DFT results

Q: What does PBE give for a (001)-oriented surface of CoNi₂Si₆ (space group Immm) (d_slab = 11.4 Å)?
A: The mean NN distance is 2.316 Å, the height difference between the highest and lowest nuclei in the film is 9.589 Å and the separation of the closest pair of atoms is 2.270 Å.

Task: estimate the HSE06@PBE result for a (010)-oriented surface of AgTlSe (space group Pnma) (d_slab = 9.4 Å).
Answer: VBM depth below vacuum 5.38 eV

Task: estimate the LDA result for corundum-type gallia.
Answer: theoretical band gap 2.69 eV
As measured, it has a band gap of 5.1 eV (α, corundum).

Task: estimate the PBEsol result for the (11-20) surface of Cd2HgSeTe2 (space group P3m1) (4.5 Å film).
Answer: electron affinity (EA) 3.65 eV

Q: What does PBE give for the point defect Cd_{Bi} in a sheet of SnBiSbSe₄ (1 out of 4) (remark: doubtful: it includes the strain energy of another functional's geometry)?
A: The ΔE_sub is 0.40 eV.

Task: estimate the PET-MAD-S 1.6 (machine-learned potential) result for K₃MgCd₂F₉ (space group P-3m1).
Answer: ω_max(Γ) of the simulation cell 545.7 cm^-1

Task: estimate the PBE result for a (10-10)-oriented surface of carborundum (space group P6₃/mmc) (d_slab = 12.4 Å).
Answer: vacuum work function 5.94 eV
Experiment gives SiC (4H, P63mc) a work function of 4.5 eV.

Task: estimate the LDA result for a (11-20) film of NbN (about 9 Å thick).
Answer: DOS within ~0.2 eV of EF 0.577 states/eV per atom

Task: estimate the PBE+D3(BJ) result for the neutral point defect V_{Ag} in AgAuO (space group Cmme) (pure-element reservoirs, 24-atom supercell) (remark: doubtful: it includes the strain energy of another functional's geometry).
Answer: defect formation enthalpy ΔHf 0.32 eV

Q: What does PET-OMat-S+D3(BJ) (machine-learned potential) give for MgZnSe2 (space group P3m1)?
A: The enthalpy of formation is -0.92 eV per atom.

Q: What does PBE+D3(BJ) give for MoTaS₂Se₂ (space group P-6m2)?
A: The cell length a is 3.289 Å and the c is 12.31 Å.

Task: estimate the LDA result for the (010) surface of InAlN2 (space group Pmc21) (17.4 Å film) (remark: doubtful: it includes the strain energy of another functional's geometry).
Answer: surface energy per unit area 1.71 J/m^2